According to SCAN, NaAg3SiSe4 (space group P-43m) (remark: doubtful) has an electron effective mass of 0.47 mₑ.
According to r²SCAN, KAsTe<sub>2</sub> (space group R3m, no. 160) has a calculated bandgap energy of 0.91 eV.
According to GGA-PBEsol, Ca<sub>4</sub>Cu<sub>4</sub>SbAs<sub>3</sub> (space group I4mm, no. 107) has a longitudinal sound speed in the polycrystalline material of 4.716 km/s, a polycrystalline shear wave velocity of 2.727 km/s and an elastic Debye temperature θ<sub>D</sub> of 333.6 K.
According to BEEF-vdW, stannite copper cadmium tin sulfide has a frequency of the lowest Γ-point optical mode (negative values denote imaginary frequencies) of 56.72 cm^-1.
At the GW (G0W0 from LDA) level, lithium aluminum disulfide (space group P6<sub>3</sub>/mmc, no. 194) shows a calculated bandgap energy of 3.28 eV.
In experiments on SiC (3C, F-43m), the smallest direct gap is 6.0 eV (298 K). At the r²SCAN0 level, SiC (space group P-6m2) shows a calculated E<sub>g</sub>^dir of 3.690 eV.
According to r²SCAN+D3(BJ), Ga4Se3S2 (space group C2/m) has a heat of formation of -0.56 eV per atom.
According to GGA-PBEsol, NbPt<sub>3</sub> (space group P4/mmm, no. 123) (using the MoPt<sub>3</sub> cell parameters) has an electronic DOS in a window of about ±0.2 eV centered on the Fermi energy of 0.765 states/eV per atom, a mean carrier speed at the Fermi energy of 5.671 10⁵ m/s, an isotropically averaged Drude plasma energy of 7.272 eV, an in-plane Drude plasma frequency of 8.165 eV, a Drude plasma energy ħω_p along the c axis of 5.028 eV and a mean ρ<sub>0</sub> × λ over crystal directions of 6.282 10⁻¹⁶ Ω m².
At the r²SCAN+D3(BJ)-ATM level, La3Y2Ta2O12 (space group Cm) shows an energy relative to the composition-weighted average of La<sub>5</sub>Ta<sub>2</sub>O<sub>12</sub> and Y<sub>5</sub>Ta<sub>2</sub>O<sub>12</sub> in their C2/m forms of 25.80 meV atom⁻¹.
According to HSE, HfNb<sub>2</sub> (space group P-6m2, no. 187) has a frequency of the lowest Γ-point optical mode (negative values denote imaginary frequencies) of -78.33 cm^-1.
According to GGA-PBEsol, GeTe2 (space group Pbcn) has a cell volume per atom of 28.7 A^3/atom.
At the r²SCAN level, SrAg<sub>2</sub>Se<sub>2</sub> (space group P-3m1, no. 164) shows a K<sub>0</sub> of 53 GPa.
At the HSE level, LaCuAl (space group P-62m, no. 189) shows a calculated bandgap energy of 0.00 eV.
According to vdW-DF, TiVW<sub>2</sub>N<sub>2</sub> (space group Imm2, no. 44) has a cell volume per atom of 12.0 A^3/atom.
Experiment gives VPt3 (Pm-3m) a saturation moment per atom of 0.0253 μB (Cu3Au type, atomically ordered). At the vdW-DF-cx level, Cu3Au-type VPt<sub>3</sub> (remark: doubtful) shows a net magnetic moment μ of 0.31 μ_B/atom.
According to HSE, NaCaCdP (space group F-43m, no. 216) has a calculated bandgap energy of 0.16 eV.
According to LDA, NiCu<sub>2</sub>Zn (space group P4/mmm, no. 123) has an electronic DOS in a window of about ±0.2 eV centered on the Fermi energy of 0.279 states/eV per atom.
At the TPSS level, Ti<sub>2</sub>ZrVGe<sub>2</sub> (space group P-4m2, no. 115) (remark: doubtful: it includes the strain energy of another functional's geometry) shows a heat of formation of -0.53 eV per atom.
According to PET-OMat-S (machine-learned potential), YMoN<sub>3</sub> (space group Ama2, no. 40) has a frequency of the lowest Γ-point optical mode (negative values denote imaginary frequencies) of 72.91 cm^-1.
At the r²SCAN level, PbSbO2I (space group Cmcm) shows a lattice parameter a of 5.802 Å, a b of 13.76 Å, a lattice constant c of 5.566 Å, a mass density of 7.293 g/cc, a mean NN distance of 2.463 Å and a mean interatomic distance between antimony and its 4 nearest neighbouring atoms of 2.121 Å.
According to GGA-PBEsol, ordered NiAl<sub>0.75</sub>In<sub>1.25</sub> (space group P-43m, no. 215) (remark: doubtful) has an electronic DOS in a window of about ±0.4 eV centered on the Fermi energy of 0.405 states/eV per atom.
At the MACE-MPA-0 (machine-learned potential) level, Pd<sub>3</sub>Si (space group Pm-3m, no. 221) shows a Voigt–Reuss–Hill shear modulus of 72.62 GPa, a Hill Young's modulus E<sub>H</sub> of 192.7 GPa, a C<sub>11</sub> of 253.7 GPa, a C<sub>12</sub> of 151.3 GPa, a C<sub>44</sub> of 91.80 GPa and a Poisson's ratio from the Hill-averaged bulk and shear moduli of 0.327.
At the HSE level, Mg3ZnSeTe3 (space group Pm) shows a calculated E<sub>g</sub>^dir of 2.359 eV and a hole effective mass (harmonic mean over directions) of 0.388 mₑ.
According to GGA-PBEsol, triclinic ZnScInSSe3 (space group P1, #1) has a cell volume per atom of 25.9 A^3/atom.